First-principles data

* AlZn3La(100) (I4mm), t_film = 4.3 Å: GGA-PBEsol surface energy 1.28 J m⁻²
* SnGe3SeTe3 (Cm), neutral V(Te) defect (next to 4 Ge and 2 Sn), 48-atom supercell, elemental reference states: vdW-DF2 (remark: doubtful: it includes the strain energy of another functional's geometry) formation energy 1.24 eV
* In4ZrSc5(110) (P4/mmm), t_film = 7.0 Å: GGA-PBEsol average DOS within approximately ±0.2 eV of the Fermi level 1.121 states/eV per atom
* Nb3S4 (P63/m), vanadium incorporated on the Nb sublattice, on 1 of 12 sublattice sites: DFT-LDA (remark: doubtful: it includes the strain energy of another functional's geometry) substitution energy E_sub 0.45 eV
* CuIrMg2O6 (R3): GGA-PBEsol average DOS within approximately ±0.4 eV of the Fermi level 0.583 states/eV per atom
* chalcopyrite SnZnN2(110), t_film = 5.0 Å: GGA-PBEsol electron affinity 4.80 eV
* In4AgMg5 (P4/mmm): r²SCAN+SOC average DOS within approximately ±0.2 eV of the Fermi level 0.350 states/eV per atom
* AgBa2O4 (I4/mmm): DFT-LDA (remark: doubtful: it includes the strain energy of another functional's geometry) enthalpy of formation -1.98 eV per atom
* TiTaMoIr (F-43m), (110) surface, 4.4 Å film: BEEF-vdW average DOS within approximately ±0.2 eV of the Fermi level 0.876 states/eV per atom
* Y2Zn6Ge3 (P-62m), (10-10) surface, 12.9 Å film: HSE average DOS within approximately ±0.2 eV of the Fermi level 0.328 states/eV per atom
* Y2OsNiSi2Ge2 (Pm): PET-OMat-S (machine-learned potential) cell volume per atom 18.1 Å^3/atom
* NiHf2Si2 (P4/mbm), neutral Ni(Si) defect, 30-atom supercell, elemental reference states: BEEF-vdW (remark: doubtful: it includes the strain energy of another functional's geometry) formation energy 0.72 eV
* K2NiF4-type CrSr2O4: r²SCAN+rVV10 magnetic moment 0.29 μB/atom
* AlMoSr4O8 (Cmmm), neutral Mo(i) defect, 28-atom supercell, elemental reference states: HSE (remark: doubtful: it includes the strain energy of another functional's geometry) formation energy 6.87 eV
* BiInRh (F-43m): GGA-PBEsol average DOS within approximately ±0.2 eV of the Fermi level 0.435 states/eV per atom, mean Fermi velocity ⟨v_F⟩ 7.400 10⁵ m/s, arithmetic mean of the Voigt and Reuss shear moduli 27.90 GPa, Young's modulus E in the Hill approximation 76.64 GPa, c11 146.5 GPa, c12 78.44 GPa
* ZnLi2Cu2Au4 (C2/m): r²SCAN enthalpy of formation -0.28 eV per atom
* Zr2AuZn (P4/mmm), (110) surface, 8.7 Å film: r²SCAN+SOC work function Φ 3.85 eV
* 4H-Ag(10-11) (P63/mmc), t_film = 9.0 Å: r²SCAN average DOS within approximately ±0.2 eV of the Fermi level 0.290 states/eV per atom
* La2BaO4 (Cmcm), P(O) defect (next to 2 Ba and 2 La), 12.5% P-doped: r²SCAN computed electronic gap between occupied and empty levels 0.000 eV
* Hg3S2Se(010) (Cc), t_film = 6.3 Å: HISS computed minimum direct energy gap 1.935 eV
* SnCuAu2Te4 (I-42m): GGA-PBEsol average DOS within approximately ±0.4 eV of the Fermi level 0.408 states/eV per atom
* alpha-Si3N4, Zn(Si) defect (site 1 of 2), on 1 of 12 sublattice sites: SCAN (remark: doubtful: it includes the strain energy of another functional's geometry) substitution energy E_sub 6.63 eV
* YNiZn11 (P-1), neutral Ni-on-Zn antisite (next to 10 Zn), 26-atom cell, from the pure elements: OFR2 (remark: doubtful: it includes the strain energy of another functional's geometry) formation energy -0.40 eV
* VK2Cl3F (Immm), Se(Cl) defect (next to 1 V), on 1 of 15 sublattice sites: GGA-PBEsol (remark: not the ground state) M_tot per cell 14 μB, highest spin moment of any atom 2.200 μB
* TiNbCN (P4mm), neutral Nb vacancy (next to 1 C and 5 N), 32-atom cell, from the pure elements: OFR2 (remark: doubtful: it includes the strain energy of another functional's geometry) formation energy 2.50 eV
* In5N3P2 (Cm), Sn(In) defect (site 3 of 5), on 1 of 15 sublattice sites: HSE average DOS within approximately ±0.4 eV of the Fermi level 0.058 states/eV per atom
* MnNiSe2O8 (P-3m1), neutral Mn-on-Se antisite, 36-atom cell, from the pure elements: GGA-PBEsol (remark: not the ground state) formation energy -2.70 eV
* SrBaSbI(11-20) (R3m), t_film = 7.3 Å: r²SCAN electron affinity 2.41 eV
* Al2InAs2Sb (Cm): r²SCAN arithmetic mean of the Voigt and Reuss shear moduli 35.06 GPa, Young's modulus E in the Hill approximation 88.62 GPa, Hill-averaged Poisson ratio 0.264, v_L (polycrystal) 4.889 km s⁻¹, polycrystalline shear wave velocity 2.769 km s⁻¹, elastic-constant Debye temperature T_D 306.9 K
* Fe2CoPtNi8 (P2/m), Mn substituting for Fe, 1 in 4: GGA-PBEsol average DOS within approximately ±0.4 eV of the Fermi level 1.145 states/eV per atom, spin polarization P close to the Fermi level -39.02 %, M_tot per cell 25.11 μB, highest spin moment of any atom 3.107 μB
* YAcNa2Se4 (P2/m), Pb(Na) defect (site 1 of 2), on 1 of 8 sublattice sites: TASK computed largest energy gap near the Fermi level 3.187 eV, computed electronic gap between occupied and empty levels 0.000 eV
* Ca2Cu3 (P-3m1): PET-MAD-S 1.6 (machine-learned potential) cell volume per atom 23.9 Å^3/atom